Computed values

- orthorhombic Mg2Pd3Ga (space group No. 65): r2SCAN Pd 4d orbital occupancy per atom 9.5, mean energy of the filled palladium 4d states measured from the Fermi level -3.42 eV, Ga 4s orbital occupancy per atom 1.2, mean energy of the filled gallium 4s states measured from the Fermi level -7.21 eV, Ga 4p orbital occupancy per atom 2.5, mean energy of the filled gallium 4p states measured from the Fermi level -3.63 eV
- monoclinic Ba6PtAs2N (space group No. 14): r2SCAN+rVV10 Ba 5p orbital occupancy per atom 6.0, mean energy of the filled barium 5p states measured from the Fermi level -14.15 eV, Pt 5d orbital occupancy per atom 9.5, mean energy of the filled platinum 5d states measured from the Fermi level -3.14 eV, As 4s orbital occupancy per atom 1.8, mean energy of the filled arsenic 4s states measured from the Fermi level -10.02 eV
- triclinic C10H10N4O2 (space group No. 2): r2SCAN+rVV10 C 2p orbital occupancy per atom 2.6, centroid of the occupied C 2p PDOS (E_VBM = 0) -4.96 eV, H 1s orbital occupancy per atom 0.6, centroid of the occupied H 1s PDOS (E_VBM = 0) -5.87 eV, O 2p orbital occupancy per atom 4.7, centroid of the occupied O 2p PDOS (E_VBM = 0) -4.49 eV
- rhombohedral Rb2CeU3O12 (space group No. 166): r2SCAN U 6d orbital occupancy per atom 1.7, centroid of the occupied U 6d PDOS (E_VBM = 0) -2.98 eV, U 5f orbital occupancy per atom 2.4, centroid of the occupied U 5f PDOS (E_VBM = 0) -1.73 eV, O 2p orbital occupancy per atom 4.5, centroid of the occupied O 2p PDOS (E_VBM = 0) -1.86 eV
- orthorhombic Sr4Ca2Bi5 (space group No. 72): r2SCAN+rVV10 Bi 6s orbital occupancy per atom 1.8, mean energy of the filled bismuth 6s states measured from the Fermi level -10.02 eV, Bi 6p orbital occupancy per atom 4.5, mean energy of the filled bismuth 6p states measured from the Fermi level -1.41 eV
- rhombohedral Ba3MgRhO6 (space group No. 167): r2SCAN Ba 5p orbital occupancy per atom 5.8, centroid of the occupied Ba 5p PDOS (E_VBM = 0) -11.70 eV, Rh 4d orbital occupancy per atom 7.0, centroid of the occupied Rh 4d PDOS (E_VBM = 0) -3.32 eV, O 2p orbital occupancy per atom 5.2, centroid of the occupied O 2p PDOS (E_VBM = 0) -2.72 eV
- orthorhombic HfTiW14 (space group No. 65): r2SCAN Hf 5d orbital occupancy per atom 3.3, mean energy of the filled hafnium 5d states measured from the Fermi level -2.25 eV, Ti 3d orbital occupancy per atom 2.9, mean energy of the filled titanium 3d states measured from the Fermi level -1.60 eV, W 5d orbital occupancy per atom 4.9, mean energy of the filled tungsten 5d states measured from the Fermi level -2.74 eV
- monoclinic La3YSb3 (space group No. 5): r2SCAN+rVV10 La 5d orbital occupancy per atom 2.2, mean energy of the filled lanthanum 5d states measured from the Fermi level -2.12 eV, La 4f orbital occupancy per atom 0.2, mean energy of the filled lanthanum 4f states measured from the Fermi level -1.74 eV, Y 4d orbital occupancy per atom 2.0, mean energy of the filled yttrium 4d states measured from the Fermi level -2.13 eV
- hexagonal Sc8PtIn3 (space group No. 186): r2SCAN In 5p orbital occupancy per atom 2.9, mean energy of the filled indium 5p states measured from the Fermi level -2.08 eV
- orthorhombic Mo3RuB3 (space group No. 63): r2SCAN Mo 4d orbital occupancy per atom 5.1, mean energy of the filled molybdenum 4d states measured from the Fermi level -3.46 eV, Ru 4d orbital occupancy per atom 7.1, mean energy of the filled ruthenium 4d states measured from the Fermi level -3.63 eV, B 2p orbital occupancy per atom 2.4, mean energy of the filled boron 2p states measured from the Fermi level -5.04 eV
- tetragonal YHf2Ir3 (space group No. 123): r2SCAN Y 4d orbital occupancy per atom 2.1, mean energy of the filled yttrium 4d states measured from the Fermi level -2.60 eV, Hf 5d orbital occupancy per atom 2.9, mean energy of the filled hafnium 5d states measured from the Fermi level -3.80 eV, Ir 5d orbital occupancy per atom 8.0, mean energy of the filled iridium 5d states measured from the Fermi level -3.35 eV
- rhombohedral CaAg9Sn2 (space group No. 166): r2SCAN Ag 4d orbital occupancy per atom 9.9, mean energy of the filled silver 4d states measured from the Fermi level -4.87 eV, Sn 5s orbital occupancy per atom 1.8, mean energy of the filled tin 5s states measured from the Fermi level -6.70 eV, Sn 5p orbital occupancy per atom 2.9, mean energy of the filled tin 5p states measured from the Fermi level -2.79 eV
- rhombohedral KBe2(BO3)F2 (space group No. 167): r2SCAN K 3p orbital occupancy per atom 6.0, centroid of the occupied K 3p PDOS (E_VBM = 0) -9.97 eV, B 2p orbital occupancy per atom 1.1, centroid of the occupied B 2p PDOS (E_VBM = 0) -4.02 eV, O 2p orbital occupancy per atom 5.0, centroid of the occupied O 2p PDOS (E_VBM = 0) -2.64 eV
- K3TcO4 (space group Pmn21): r2SCAN K 3p orbital occupancy per atom 5.9, centroid of the occupied K 3p PDOS (E_VBM = 0) -14.09 eV, Tc 4d orbital occupancy per atom 4.6, centroid of the occupied Tc 4d PDOS (E_VBM = 0) -4.89 eV, O 2p orbital occupancy per atom 4.9, centroid of the occupied O 2p PDOS (E_VBM = 0) -3.94 eV
- ScCu3Ge2 (space group C2/m): r2SCAN Ge 4p orbital occupancy per atom 3.4, mean energy of the filled germanium 4p states measured from the Fermi level -3.65 eV
- monoclinic AgBiW2O8 (space group No. 12): r2SCAN Ag 4d orbital occupancy per atom 9.9, centroid of the occupied Ag 4d PDOS (E_VBM = 0) -1.20 eV, Bi 6s orbital occupancy per atom 1.8, centroid of the occupied Bi 6s PDOS (E_VBM = 0) -8.12 eV, Bi 6p orbital occupancy per atom 1.1, centroid of the occupied Bi 6p PDOS (E_VBM = 0) -4.70 eV
- monoclinic Y2PtGa (space group No. 11): r2SCAN Y 4d orbital occupancy per atom 2.0, mean energy of the filled yttrium 4d states measured from the Fermi level -2.15 eV, Pt 5d orbital occupancy per atom 8.9, mean energy of the filled platinum 5d states measured from the Fermi level -3.50 eV, Ga 4s orbital occupancy per atom 1.3, mean energy of the filled gallium 4s states measured from the Fermi level -6.24 eV
- orthorhombic MnGaAl3 (space group No. 74): r2SCAN Mn 3d orbital occupancy per atom 6.0, mean energy of the filled manganese 3d states measured from the Fermi level -2.27 eV, Ga 4s orbital occupancy per atom 1.2, mean energy of the filled gallium 4s states measured from the Fermi level -6.34 eV, Ga 4p orbital occupancy per atom 2.1, mean energy of the filled gallium 4p states measured from the Fermi level -3.94 eV
- Mg3Ni4Ga (space group I4/mmm): r2SCAN Ni 3d orbital occupancy per atom 9.0, mean energy of the filled nickel 3d states measured from the Fermi level -1.95 eV, Ga 4s orbital occupancy per atom 1.4, mean energy of the filled gallium 4s states measured from the Fermi level -7.34 eV, Ga 4p orbital occupancy per atom 3.1, mean energy of the filled gallium 4p states measured from the Fermi level -3.71 eV
- Ca6Ag2Ga (space group Fmmm): r2SCAN Ag 4d orbital occupancy per atom 9.9, mean energy of the filled silver 4d states measured from the Fermi level -4.97 eV, Ga 4s orbital occupancy per atom 1.7, mean energy of the filled gallium 4s states measured from the Fermi level -5.74 eV, Ga 4p orbital occupancy per atom 3.6, mean energy of the filled gallium 4p states measured from the Fermi level -1.17 eV
- LaPd3B (space group P4mm): r2SCAN B 2p orbital occupancy per atom 2.4, mean energy of the filled boron 2p states measured from the Fermi level -3.82 eV
- YNb2Ga4 (space group I4/mmm): r2SCAN Y 4d orbital occupancy per atom 2.1, mean energy of the filled yttrium 4d states measured from the Fermi level -2.14 eV, Nb 4d orbital occupancy per atom 4.3, mean energy of the filled niobium 4d states measured from the Fermi level -1.87 eV, Ga 4s orbital occupancy per atom 1.0, mean energy of the filled gallium 4s states measured from the Fermi level -6.81 eV
- monoclinic LiBaBS3 (space group No. 14): r2SCAN Ba 5p orbital occupancy per atom 6.0, centroid of the occupied Ba 5p PDOS (E_VBM = 0) -12.37 eV, B 2p orbital occupancy per atom 2.3, S 3p orbital occupancy per atom 4.9, centroid of the occupied S 3p PDOS (E_VBM = 0) -2.19 eV
- orthorhombic ZrSn3 (space group No. 63): r2SCAN Zr 4d orbital occupancy per atom 3.2, mean energy of the filled zirconium 4d states measured from the Fermi level -2.49 eV, Sn 5s orbital occupancy per atom 1.4, mean energy of the filled tin 5s states measured from the Fermi level -7.86 eV, Sn 5p orbital occupancy per atom 2.6, mean energy of the filled tin 5p states measured from the Fermi level -3.67 eV
- tetragonal Ba2Ti2O5 (space group No. 123): r2SCAN+U Ba 5p orbital occupancy per atom 5.9, mean energy of the filled barium 5p states measured from the Fermi level -13.20 eV, Ti 3d orbital occupancy per atom 2.1, mean energy of the filled titanium 3d states measured from the Fermi level -4.16 eV, O 2p orbital occupancy per atom 5.0, mean energy of the filled oxygen 2p states measured from the Fermi level -4.93 eV
- cubic CoNiZnSn (space group No. 216): r2SCAN Co 3d orbital occupancy per atom 8.0, mean energy of the filled cobalt 3d states measured from the Fermi level -2.22 eV, Ni 3d orbital occupancy per atom 9.0, mean energy of the filled nickel 3d states measured from the Fermi level -2.16 eV, Zn 3d orbital occupancy per atom 10, mean energy of the filled zinc 3d states measured from the Fermi level -7.75 eV
- tetragonal RhPtAg (space group No. 129): r2SCAN Rh 4d orbital occupancy per atom 8.1, mean energy of the filled rhodium 4d states measured from the Fermi level -3.03 eV, Pt 5d orbital occupancy per atom 9.0, mean energy of the filled platinum 5d states measured from the Fermi level -3.20 eV, Ag 4d orbital occupancy per atom 9.9, mean energy of the filled silver 4d states measured from the Fermi level -4.57 eV
- orthorhombic SmCoGa2 (space group No. 65): r2SCAN Ga 4p orbital occupancy per atom 2.3, mean energy of the filled gallium 4p states measured from the Fermi level -2.63 eV
- Y6CoAs2 (space group Imm2): r2SCAN As 4p orbital occupancy per atom 4.0, mean energy of the filled arsenic 4p states measured from the Fermi level -3.32 eV
- KIn2AlCl6 (space group P-3m1): r2SCAN+rVV10 Cl 3p orbital occupancy per atom 5.5, centroid of the occupied Cl 3p PDOS (E_VBM = 0) -2.54 eV
- Ta6MnIn (space group Pm-3): r2SCAN Ta 5d orbital occupancy per atom 4.1, mean energy of the filled tantalum 5d states measured from the Fermi level -2.08 eV, Mn 3d orbital occupancy per atom 5.5, mean energy of the filled manganese 3d states measured from the Fermi level -2.70 eV, In 5s orbital occupancy per atom 1.0, mean energy of the filled indium 5s states measured from the Fermi level -7.16 eV
- trigonal Au7Zn2Al (space group No. 156): r2SCAN Au 5d orbital occupancy per atom 9.7, mean energy of the filled gold 5d states measured from the Fermi level -4.72 eV, Zn 3d orbital occupancy per atom 10, mean energy of the filled zinc 3d states measured from the Fermi level -7.65 eV, Al 3p orbital occupancy per atom 2.5, mean energy of the filled aluminum 3p states measured from the Fermi level -4.34 eV